Calculated properties

| crystal | space group | theory | result |
|---|---|---|---|
| LaRh6Ge3As | P-6m2 | r²SCAN | G-modulus 82.6 GPa; Young modulus 216 GPa; Poisson ratio 0.31; ρ 10 g/cm3; bulk modulus under hydrostatic loading 189 GPa; elastic anisotropy (universal index) 0.09 |
| Hf₂TiNi₄As₄ | Pm | r²SCAN | elastic stiffness C11 219 GPa; elastic stiffness C12 103 GPa; elastic stiffness C13 102 GPa; elastic stiffness C22 235 GPa; elastic stiffness C23 114 GPa; elastic stiffness C33 269 GPa |
| Sc₄GeBr₆ | Pbam | r2SCAN+rVV10 | mean Bader basin volume V_Bader of Sc 11.5 Å^3; mean Bader basin volume V_Bader of Ge 30.3 Å^3; mean Bader basin volume V_Bader of Br 35.1 Å^3 |
| Li₄PmHo₃Se₈ | R3̄m | r²SCAN | formation energy relative to the convex hull 3 meV per atom; ρ 5.79 g/cm3 |